Calculated properties

r2SCAN run on Sr-Pd-Ag compound SrPd2Ag3 (space group No. 191) finished: unscreened Drude plasma frequency ħω_p = 5.31 eV, smallest principal value of unscreened ħω_p = 5.16 eV, lowest plasmon frequency = 6.83 eV, Q_LSP (−ε′/ε″) at 633 nm = 0.61, percentage of solar radiation absorbed by an opaque slab = 39 %, daylight transmittance of a 10 nm film = 45 %
r2SCAN run on Sr-Zn-Ga-Al compound SrZnGaAl2 (space group No. 44) finished: unscreened Drude plasma frequency ħω_p = 4.68 eV, smallest principal value of unscreened ħω_p = 3.07 eV, lowest plasmon frequency = 12.70 eV, percentage of solar radiation absorbed by an opaque slab = 42 %, daylight transmittance of a 10 nm film = 17 %, spectral width of the indefinite-permittivity range = 0.00 eV
r2SCAN run on ThCoBN (space group No. 129) finished: unscreened Drude plasma frequency ħω_p = 4.71 eV, smallest principal value of unscreened ħω_p = 4.20 eV, lowest plasmon frequency = 17.76 eV, percentage of solar radiation absorbed by an opaque slab = 51 %, daylight transmittance of a 10 nm film = 36 %, spectral width of the indefinite-permittivity range = 0.00 eV
r2SCAN run on Zr3C2N (space group No. 15) finished: unscreened Drude plasma frequency ħω_p = 5.30 eV, lowest plasmon frequency = 16.02 eV, percentage of solar radiation absorbed by an opaque slab = 53 %, daylight transmittance of a 10 nm film = 54 %, spectral width of the indefinite-permittivity range = 0.00 eV, average imaginary part of the interband relative permittivity (800–2500 nm) = 6.9
r2SCAN run on Ba-Ag-Zn compound BaAg2Zn4 (space group No. 139) finished: unscreened Drude plasma frequency ħω_p = 4.68 eV, smallest principal value of unscreened ħω_p = 4.56 eV, lowest plasmon frequency = 10.58 eV, Q_LSP (−ε′/ε″) at 633 nm = 0.16, percentage of solar radiation absorbed by an opaque slab = 35 %, daylight transmittance of a 10 nm film = 17 %
r2SCAN run on Sc-Co-Sn compound ScCo4Sn (space group No. 216) finished: unscreened Drude plasma frequency ħω_p = 2.57 eV, lowest plasmon frequency = 15.48 eV, Q_LSP (−ε′/ε″) at 633 nm = 0.20, percentage of solar radiation absorbed by an opaque slab = 40 %, daylight transmittance of a 10 nm film = 15 %, average imaginary part of the interband relative permittivity (800–2500 nm) = 32
r2SCAN run on Mg-Cu-Al compound MgCu2Al (space group No. 225) finished: unscreened Drude plasma frequency ħω_p = 7.78 eV, lowest plasmon frequency = 14.93 eV, percentage of solar radiation absorbed by an opaque slab = 29 %, daylight transmittance of a 10 nm film = 11 %, average imaginary part of the interband relative permittivity (800–2500 nm) = 10
r2SCAN run on ordered Ba0.5Sr0.5MgIn (space group No. 164) finished: unscreened Drude plasma frequency ħω_p = 2.85 eV, smallest principal value of unscreened ħω_p = 2.59 eV, lowest plasmon frequency = 10.09 eV, Q_LSP (−ε′/ε″) at 633 nm = 0.28, percentage of solar radiation absorbed by an opaque slab = 46 %, daylight transmittance of a 10 nm film = 34 %
r2SCAN run on Ni-Ir-Pt compound Ni4IrPt5 (space group No. 123) finished: unscreened Drude plasma frequency ħω_p = 5.93 eV, smallest principal value of unscreened ħω_p = 4.82 eV, Q_LSP (−ε′/ε″) at 633 nm = 0.79, percentage of solar radiation absorbed by an opaque slab = 25 %, daylight transmittance of a 10 nm film = 17 %, spectral width of the indefinite-permittivity range = 0.00 eV
r2SCAN run on TaNb2Mo (space group I4/mmm) finished: unscreened Drude plasma frequency ħω_p = 7.52 eV, smallest principal value of unscreened ħω_p = 7.03 eV, lowest plasmon frequency = 11.04 eV, Q_LSP (−ε′/ε″) at 633 nm = 0.15, percentage of solar radiation absorbed by an opaque slab = 33 %, daylight transmittance of a 10 nm film = 21 %
r2SCAN run on ZrTaB4 (zirconium tantalum boride) (space group No. 191) finished: unscreened Drude plasma frequency ħω_p = 7.38 eV, smallest principal value of unscreened ħω_p = 6.99 eV, lowest plasmon frequency = 22.24 eV, Q_LSP (−ε′/ε″) at 633 nm = 0.42, percentage of solar radiation absorbed by an opaque slab = 34 %, daylight transmittance of a 10 nm film = 30 %
r2SCAN run on CoSi4 (cobalt silicide) (space group No. 139) finished: unscreened Drude plasma frequency ħω_p = 5.36 eV, smallest principal value of unscreened ħω_p = 3.56 eV, lowest plasmon frequency = 19.99 eV, percentage of solar radiation absorbed by an opaque slab = 42 %, daylight transmittance of a 10 nm film = 24 %, spectral width of the indefinite-permittivity range = 0.00 eV
r2SCAN run on Au-Ti-Al compound Au2TiAl (space group No. 225) finished: unscreened Drude plasma frequency ħω_p = 4.61 eV, lowest plasmon frequency = 11.70 eV, percentage of solar radiation absorbed by an opaque slab = 48 %, daylight transmittance of a 10 nm film = 32 %, average imaginary part of the interband relative permittivity (800–2500 nm) = 25
r2SCAN run on Mg-Zr-Ir compound MgZrIr2 (space group No. 225) finished: unscreened Drude plasma frequency ħω_p = 2.12 eV, lowest plasmon frequency = 12.95 eV, Q_LSP (−ε′/ε″) at 633 nm = 0.65, percentage of solar radiation absorbed by an opaque slab = 40 %, daylight transmittance of a 10 nm film = 37 %, average imaginary part of the interband relative permittivity (800–2500 nm) = 63
r2SCAN run on Au-In-Bi compound Au8In2Bi (space group No. 2) finished: unscreened Drude plasma frequency ħω_p = 5.01 eV, smallest principal value of unscreened ħω_p = 4.22 eV, lowest plasmon frequency = 10.60 eV, Q_LSP (−ε′/ε″) at 633 nm = 0.95, percentage of solar radiation absorbed by an opaque slab = 27 %, daylight transmittance of a 10 nm film = 23 %
r2SCAN run on V-Mo-Cr compound VMo4Cr (space group No. 123) finished: unscreened Drude plasma frequency ħω_p = 7.27 eV, smallest principal value of unscreened ħω_p = 7.15 eV, lowest plasmon frequency = 11.15 eV, percentage of solar radiation absorbed by an opaque slab = 34 %, daylight transmittance of a 10 nm film = 12 %, spectral width of the indefinite-permittivity range = 0.00 eV
r2SCAN run on SrNiAs (strontium nickel arsenide) (space group No. 109) finished: unscreened Drude plasma frequency ħω_p = 3.29 eV, smallest principal value of unscreened ħω_p = 3.16 eV, lowest plasmon frequency = 13.66 eV, Q_LSP (−ε′/ε″) at 633 nm = 0.42, percentage of solar radiation absorbed by an opaque slab = 54 %, daylight transmittance of a 10 nm film = 49 %
r2SCAN run on LaGaAl3 (space group I4mm) finished: unscreened Drude plasma frequency ħω_p = 5.09 eV, smallest principal value of unscreened ħω_p = 4.75 eV, lowest plasmon frequency = 13.58 eV, Q_LSP (−ε′/ε″) at 633 nm = 0.17, percentage of solar radiation absorbed by an opaque slab = 36 %, daylight transmittance of a 10 nm film = 19 %
r2SCAN run on Mg-Pd-In compound MgPd2In2 (space group No. 127) finished: unscreened Drude plasma frequency ħω_p = 5.36 eV, smallest principal value of unscreened ħω_p = 4.91 eV, lowest plasmon frequency = 10.54 eV, Q_LSP (−ε′/ε″) at 633 nm = 0.22, percentage of solar radiation absorbed by an opaque slab = 35 %, daylight transmittance of a 10 nm film = 17 %
r2SCAN run on Mg-Zr-Zn compound Mg4ZrZn5 (space group No. 123) finished: unscreened Drude plasma frequency ħω_p = 5.34 eV, smallest principal value of unscreened ħω_p = 4.10 eV, lowest plasmon frequency = 13.45 eV, Q_LSP (−ε′/ε″) at 633 nm = 0.80, percentage of solar radiation absorbed by an opaque slab = 24 %, daylight transmittance of a 10 nm film = 18 %
r2SCAN run on CaSi3 (calcium silicide) (space group No. 139) finished: unscreened Drude plasma frequency ħω_p = 4.58 eV, smallest principal value of unscreened ħω_p = 2.94 eV, lowest plasmon frequency = 15.61 eV, Q_LSP (−ε′/ε″) at 633 nm = 0.16, percentage of solar radiation absorbed by an opaque slab = 37 %, daylight transmittance of a 10 nm film = 22 %
r2SCAN run on Pd6InTe2 (space group P-62m) finished: unscreened Drude plasma frequency ħω_p = 3.50 eV, smallest principal value of unscreened ħω_p = 3.13 eV, Q_LSP (−ε′/ε″) at 633 nm = 0.25, percentage of solar radiation absorbed by an opaque slab = 42 %, daylight transmittance of a 10 nm film = 23 %, spectral width of the indefinite-permittivity range = 0.00 eV
r2SCAN run on Zr-V-Ru compound Zr2V3Ru (space group No. 194) finished: unscreened Drude plasma frequency ħω_p = 2.84 eV, smallest principal value of unscreened ħω_p = 2.74 eV, lowest plasmon frequency = 9.81 eV, Q_LSP (−ε′/ε″) at 633 nm = 0.19, percentage of solar radiation absorbed by an opaque slab = 37 %, daylight transmittance of a 10 nm film = 17 %
r2SCAN run on YNiAs2 (space group P4/nmm) finished: unscreened Drude plasma frequency ħω_p = 4.26 eV, smallest principal value of unscreened ħω_p = 2.65 eV, lowest plasmon frequency = 17.30 eV, Q_LSP (−ε′/ε″) at 633 nm = 0.43, percentage of solar radiation absorbed by an opaque slab = 39 %, daylight transmittance of a 10 nm film = 40 %
r2SCAN run on MgRh4 (space group I4/m) finished: unscreened Drude plasma frequency ħω_p = 3.60 eV, smallest principal value of unscreened ħω_p = 3.41 eV, lowest plasmon frequency = 8.35 eV, Q_LSP (−ε′/ε″) at 633 nm = 0.58, percentage of solar radiation absorbed by an opaque slab = 26 %, daylight transmittance of a 10 nm film = 11 %
r2SCAN run on ZrAu4Ga2 (space group R-3m) finished: unscreened Drude plasma frequency ħω_p = 5.18 eV, smallest principal value of unscreened ħω_p = 4.55 eV, lowest plasmon frequency = 12.26 eV, Q_LSP (−ε′/ε″) at 633 nm = 0.39, percentage of solar radiation absorbed by an opaque slab = 34 %, daylight transmittance of a 10 nm film = 29 %
r2SCAN run on Zr-Rh-Ir compound Zr4RhIr (space group No. 97) finished: unscreened Drude plasma frequency ħω_p = 3.36 eV, smallest principal value of unscreened ħω_p = 3.30 eV, lowest plasmon frequency = 15.43 eV, percentage of solar radiation absorbed by an opaque slab = 40 %, daylight transmittance of a 10 nm film = 19 %, spectral width of the indefinite-permittivity range = 0.00 eV
r2SCAN run on Zr-Pd-In compound Zr2Pd4In3 (space group No. 164) finished: unscreened Drude plasma frequency ħω_p = 3.29 eV, smallest principal value of unscreened ħω_p = 3.00 eV, lowest plasmon frequency = 12.38 eV, percentage of solar radiation absorbed by an opaque slab = 47 %, daylight transmittance of a 10 nm film = 28 %, spectral width of the indefinite-permittivity range = 0.00 eV
r2SCAN run on Ti-Ta-Nb compound TiTaNb2 (space group No. 123) finished: unscreened Drude plasma frequency ħω_p = 6.15 eV, smallest principal value of unscreened ħω_p = 5.84 eV, lowest plasmon frequency = 13.79 eV, Q_LSP (−ε′/ε″) at 633 nm = 0.33, percentage of solar radiation absorbed by an opaque slab = 33 %, daylight transmittance of a 10 nm film = 31 %
r2SCAN run on Nb2CS MAX phase (space group No. 194) finished: unscreened Drude plasma frequency ħω_p = 4.95 eV, smallest principal value of unscreened ħω_p = 2.87 eV, lowest plasmon frequency = 22.66 eV, Q_LSP (−ε′/ε″) at 633 nm = 0.78, percentage of solar radiation absorbed by an opaque slab = 35 %, daylight transmittance of a 10 nm film = 37 %
r2SCAN run on La3Ga3Si2 (lanthanum gallium silicide) (space group No. 63) finished: unscreened Drude plasma frequency ħω_p = 2.50 eV, smallest principal value of unscreened ħω_p = 2.39 eV, lowest plasmon frequency = 13.24 eV, percentage of solar radiation absorbed by an opaque slab = 48 %, daylight transmittance of a 10 nm film = 29 %, spectral width of the indefinite-permittivity range = 0.00 eV
r2SCAN run on Zr-Rh-Pt-Zn compound Zr3Rh2PtZn3 (space group No. 189) finished: unscreened Drude plasma frequency ħω_p = 3.42 eV, smallest principal value of unscreened ħω_p = 2.80 eV, lowest plasmon frequency = 13.33 eV, percentage of solar radiation absorbed by an opaque slab = 40 %, daylight transmittance of a 10 nm film = 20 %, spectral width of the indefinite-permittivity range = 0.00 eV